{"compound": "Pb3CdCl8", "space_group": "R-3m", "method": "vdW-DF3-opt2", "atomic volume [A^3/atom]": 28.9}
{"compound": "LiCuAl2", "space_group": "Fm-3m", "method": "GGA-PBE", "atomic volume [A^3/atom]": 13.8}